Within r2SCAN meta-GGA, a sodium atom occupying a gallium lattice site (Na_Ga) in zincblende GaAs (F-43m) is found to have a Bader charge of the Na atom (defect charge -2) of 0.77 e.
Within r2SCAN meta-GGA, Na on Si's site in zinc-blende GeSi (F-43m) (remark: this charge state isn't settled) is found to have a Bader charge of the Na atom (defect charge +1) of 0.79 e.
Within r2SCAN meta-GGA, an interstitial sodium atom (Na_i) in ordered Sc0.125Al0.875N (Cm) (an ordered alloy) is found to have a Bader charge of the Na atom (defect charge +1) of 0.78 e.